First-principles data

LAK run on LiSiNO (#29), neutral Li interstitial (Li_i), 32-site supercell, all Δμ = 0 relative to the elemental phases (remark: doubtful: it includes the strain energy of another functional's geometry) finished: energy of formation = 3.20 eV
DFT-PBEsol run on stishovite (silicon(IV) oxide) (#136), Si-site Hf (Hf_Si), 1 in every 8 substituted (remark: doubtful) finished: substitution energy E_sub = -0.18 eV
MEAM (force field) run on Ni9Fe2Mn (#123) finished: C44 = 103.9 GPa, Poisson's ratio from the Hill-averaged bulk and shear moduli = 0.296
DFT-PBE run on Fe (Fm-3m) (remark: doubtful) finished: mean density of states in a window of roughly ±0.2 eV centred on E_F = 1.602 states/eV per atom, mean Fermi velocity ⟨v_F⟩ = 3.768 10⁵ m/s
PBEsol+D3 run on Zn4MgS4Se (#160), (11-20) surface plane, 7.8-Å-thick slab finished: ionization potential (IP) = 6.09 eV
rev-vdW-DF2 run on ordered TiSe1.5Te0.5 (#156) (remark: doubtful: it includes the strain energy of another functional's geometry) finished: E_f = -0.91 eV atom⁻¹
PBE+D3(BJ) run on BiSbTe3 (#160) finished: E_f = -0.18 eV atom⁻¹
r2SCAN+rVV10 run on Ba2ZrRuO6 (P4/mmm), Sr substituting for Ba, 1 in 8 finished: mean density of states in a window of roughly ±0.4 eV centred on E_F = 0.200 states/eV per atom, spin polarisation in the vicinity of the Fermi level = -75.82 %, net spin magnetisation per cell = 8.41 μ_B, largest atomic spin magnetic moment = 1.171 μ_B